Formula, Symmetry, Theory, Remark, Result, measured
Mg3Al2Si3O12, Ia-3d, HSEsol, -, highest zone-centre mode frequency (LO/TO splitting included) 1088 cm^-1, -
anatase titania, #141, revPBE+D3, -, highest zone-centre mode frequency (LO/TO splitting included) 843 cm^-1, -
rock-salt silver monofluoride, #225, vdW-DF3-opt2, "the same as without the splitting, since it is a metal in vdW-DF3-opt2", highest zone-centre mode frequency (LO/TO splitting included) 186 cm^-1, zone-centre LO phonon = 9.6 THz (NaCl structure)
URu2Si2, I4/mmm, HSE06, "the same as without the splitting, since it is a metal in HSE06", highest zone-centre mode frequency (LO/TO splitting included) 418 cm^-1, -
cubic cuprous nitride, -, r2SCAN, -, highest zone-centre mode frequency (LO/TO splitting included) 677 cm^-1; ωLO(Γ) 678 cm^-1, -
rock-salt europium(II) selenide, #225, r2SCAN+D4, "the same as without the splitting, since it is a metal in r²SCAN+D4", highest zone-centre mode frequency (LO/TO splitting included) 137 cm^-1, "zone-centre LO phonon = 189 cm⁻¹ (cubic, 2 K, IR measurement)"
molybdite (molybdic oxide), -, r2SCANh, -, highest zone-centre mode frequency (LO/TO splitting included) 1089 cm^-1, -
rock-salt lead sulphide, -, PBE0, -, highest zone-centre mode frequency (LO/TO splitting included) 232 cm^-1; ωLO(Γ) 232 cm^-1, zone-centre LO phonon = 212 cm⁻¹ (cubic)
spinel mercury thiochromite, -, HSEsol, -, highest zone-centre mode frequency (LO/TO splitting included) 398 cm^-1, -
NaCl-type lithium hydride, -, PBE0, -, highest zone-centre mode frequency (LO/TO splitting included) 1130 cm^-1; ωLO(Γ) 1130 cm^-1, "zone-centre LO phonon = 1109 cm⁻¹ (7Li isotope, infrared reflectivity)"
matlockite-type bismuthyl iodide, -, BLYP, it relaxed far from the starting structure, highest zone-centre mode frequency (LO/TO splitting included) 443 cm^-1, -
MgO, Fm-3m, r2SCAN+D3, -, highest zone-centre mode frequency (LO/TO splitting included) 730 cm^-1; ωLO(Γ) 730 cm^-1, "zone-centre LO phonon = 718 cm⁻¹ (cubic, 298 K)"
B1 sodium iodide, -, revPBE+D3, -, highest zone-centre mode frequency (LO/TO splitting included) 185 cm^-1; ωLO(Γ) 185 cm^-1, zone-centre LO phonon = 176 cm⁻¹ (NaCl type)
monoclinic Ba₂CuTeO₆, #12, r2SCAN+U, with HSE06's ε∞, highest zone-centre mode frequency (LO/TO splitting included) 736 cm^-1, -
tetragonal sodium tetrathioantimonate, #114, LDA, -, highest zone-centre mode frequency (LO/TO splitting included) 391 cm^-1, -
perovskite NGO, -, HSE06+D3, -, highest zone-centre mode frequency (LO/TO splitting included) 730 cm^-1, -